PET-MAD-S 1.6+D3(BJ) (machine-learned potential) predicts that CuC2N3 (space group Cmcm) (+1.2% shear strain between [001] and [100]) has a ΔE vs. the undeformed cell of 0.020 meV per atom and a shearing stress (τ) of 0.037 GPa.
MACE-MPA-0 (machine-learned potential) gives GeSi5 (space group P2/c) (biaxial ε∥ = +1%, (001) plane) a ΔE vs. the undeformed cell of 1.596 meV per atom and a mean in-plane stress (negative in compression) of 1.222 GPa.
BLYP predicts that Pb3SnSe2Te2 (space group P4/mmm) (+1.5% strain applied along the [110] axis) has a ΔE vs. the undeformed cell of 2.111 meV per atom and a longitudinal stress in uniaxial tension (+) or compression (−) of 1.209 GPa.
MEAM (force field) predicts that B1 titanium monocarbide ([110] axis strained by +1%, remaining dimensions unchanged) has a ΔE vs. the undeformed cell of 1.449 meV per atom and a longitudinal stress in uniaxial tension (+) or compression (−) of 4.247 GPa.
MACE-MPA-0+D3(BJ) (machine-learned potential) predicts that W2S2SeTe (space group P3m1) (-2% biaxial strain in the (0001) plane) has a ΔE vs. the undeformed cell of 11.20 meV per atom and a mean in-plane stress (negative in compression) of -4.601 GPa.
PET-OMAD-S (machine-learned potential) gives potassium tetrachloroplumbate(II) (space group C2/m) (biaxial ε∥ = +1.6%, (001) plane) a ΔE vs. the undeformed cell of 1.229 meV per atom and a mean in-plane stress (negative in compression) of 0.402 GPa.
r2SCAN gives PbCd4Se5 (space group Imm2) (-3% strain applied along the [001] axis) a ΔE vs. the undeformed cell of 1.392 meV per atom and a longitudinal stress in uniaxial tension (+) or compression (−) of -0.414 GPa.
MACE-MPA-0 (machine-learned potential) gives HfNi6Ge6 (space group P6/mmm) (-0.75% biaxial strain in the (0001) plane) a ΔE vs. the undeformed cell of 1.421 meV per atom and a mean in-plane stress (negative in compression) of -2.249 GPa.
PET-OMat-S (machine-learned potential) gives χ-WCo3 ((10-10) biaxial strain, ε∥ = +1.6%, ε⊥ = 0) a ΔE vs. the undeformed cell of 10.53 meV per atom and a mean in-plane stress (negative in compression) of 8.807 GPa.
HSE06 gives Ge6SnSi3C6 (space group Pm) ((001) biaxial strain, ε∥ = +2%, ε⊥ = 0) (remark: doubtful: two programs disagree under PBEsol) a ΔE vs. the undeformed cell of 13.02 meV per atom.
MACE-MPA-0 (machine-learned potential) gives HfFe2B2 (space group I4/mmm) (-0.75% biaxial strain in the (001) plane) a ΔE vs. the undeformed cell of 1.633 meV per atom and a mean in-plane stress (negative in compression) of -3.436 GPa.
SevenNet-0+D3(BJ) (machine-learned potential) gives yttrium scandate (space group Pnma) (+1% strain applied along the [100] axis) a ΔE vs. the undeformed cell of 0.876 meV per atom and a longitudinal stress in uniaxial tension (+) or compression (−) of 2.291 GPa.
MACE-MPA-0 (machine-learned potential) predicts that zinc orthovanadate (space group R-3m) (biaxial ε∥ = +1%, (0001) plane) has a ΔE vs. the undeformed cell of 1.272 meV per atom and a mean in-plane stress (negative in compression) of 1.721 GPa.
SevenNet-0 (machine-learned potential) gives BaIn2O4 (space group P21/m) (+0.8% biaxial strain in the (100) plane) a ΔE vs. the undeformed cell of 1.098 meV per atom and a mean in-plane stress (negative in compression) of 1.327 GPa.
PBEsol predicts that Cu3CS4 (space group I-42m) (-0.5% strain applied along the [001] axis) has a ΔE vs. the undeformed cell of 0.071 meV per atom and a longitudinal stress in uniaxial tension (+) or compression (−) of -0.368 GPa.
PBEsol predicts that Sr3Ca5Ni2S12 (space group R32) ((11-20) biaxial strain, ε∥ = -2.4%, ε⊥ = 0) has a ΔE vs. the undeformed cell of 11.05 meV per atom and a mean in-plane stress (negative in compression) of -3.614 GPa.
PET-MAD-S 1.6 (machine-learned potential) gives Ir2Ni2Ge3Si (space group Pm) ((010) biaxial strain, ε∥ = +3%, ε⊥ = 0) a ΔE vs. the undeformed cell of 28.33 meV per atom and a mean in-plane stress (negative in compression) of 10.04 GPa.
MEAM (force field) gives MnNi2 (space group P2_1/m) (-3% strain applied along the [100] axis) a ΔE vs. the undeformed cell of 7.436 meV per atom and a longitudinal stress in uniaxial tension (+) or compression (−) of -7.300 GPa.
PET-OMAD-S (machine-learned potential) gives Mg4IrPtAl2 (space group P-6m2) (biaxial ε∥ = +1%, (0001) plane) a ΔE vs. the undeformed cell of 2.415 meV per atom and a mean in-plane stress (negative in compression) of 2.188 GPa.
PBEsol gives Ga7P4Sb3 (space group R3m) (biaxial ε∥ = +1.5%, (11-20) plane) a ΔE vs. the undeformed cell of 4.370 meV per atom and a mean in-plane stress (negative in compression) of 2.020 GPa.
MACE-MPA-0 (machine-learned potential) gives Mn2GeSe4 (space group I-42m) (-2.4% strain applied along the [001] axis) a ΔE vs. the undeformed cell of 0.673 meV per atom and a longitudinal stress in uniaxial tension (+) or compression (−) of -0.312 GPa.
MACE-MPA-0 (machine-learned potential) predicts that Nb2Ni7 (space group C2/m) ([100], [010] shear strain component = +3%) has a ΔE vs. the undeformed cell of 3.438 meV per atom and a shearing stress (τ) of 2.969 GPa.
PET-OMat-S+D3(BJ) (machine-learned potential) predicts that Ba3Sr5Ti8O24 (space group P4/mmm) (+3% biaxial strain in the (110) plane) has a ΔE vs. the undeformed cell of 21.02 meV per atom and a mean in-plane stress (negative in compression) of 8.651 GPa.
MACE-MPA-0 (machine-learned potential) gives Ir5CoAl4 (space group P4/mmm) (-0.5% biaxial strain in the (001) plane) a ΔE vs. the undeformed cell of 0.518 meV per atom and a mean in-plane stress (negative in compression) of -1.257 GPa.
MEAM (force field) gives NiCu9 (space group Cm) (-3% uniaxial strain along [001], other dimensions held) a ΔE vs. the undeformed cell of 7.271 meV per atom and a longitudinal stress in uniaxial tension (+) or compression (−) of -6.855 GPa.
LDA predicts that dicobalt boride (space group I4/mcm) ((001) biaxial strain, ε∥ = +2.4%, ε⊥ = 0) has a ΔE vs. the undeformed cell of 21.82 meV per atom and a mean in-plane stress (negative in compression) of 16.40 GPa.
SevenNet-0 (machine-learned potential) predicts that CrRh2Te4 (space group C2/m) (-2% biaxial strain in the (100) plane) has a ΔE vs. the undeformed cell of 4.435 meV per atom and a mean in-plane stress (negative in compression) of -1.457 GPa.
rVV10 gives rutile stannic oxide ([110] axis strained by +1.6%, remaining dimensions unchanged) a ΔE vs. the undeformed cell of 3.371 meV per atom and a longitudinal stress in uniaxial tension (+) or compression (−) of 5.442 GPa.
HSE06 gives Nb2V3Mo (space group R-3m) (-2% biaxial strain in the (0001) plane) a ΔE vs. the undeformed cell of 12.71 meV per atom and a mean in-plane stress (negative in compression) of -6.646 GPa.
SevenNet-l3i5 (machine-learned potential) predicts that Fe3Ni (space group P2/m) ([100] axis strained by +2%, remaining dimensions unchanged) has a ΔE vs. the undeformed cell of 4.354 meV per atom and a longitudinal stress in uniaxial tension (+) or compression (−) of 5.853 GPa.
SevenNet-0 (machine-learned potential) predicts that Sr2Au3AlGe4 (space group P-4m2) (+1.6% uniaxial strain along [001], other dimensions held) has a ΔE vs. the undeformed cell of 1.603 meV per atom and a longitudinal stress in uniaxial tension (+) or compression (−) of 1.423 GPa.
SevenNet-0 (machine-learned potential) gives LiLa2FeO6 (space group R-3) (-1.5% uniaxial strain along [0001]) (remark: not the ground state) a ΔE vs. the undeformed cell of 0.898 meV per atom and a longitudinal stress in uniaxial tension (+) or compression (−) of -1.686 GPa.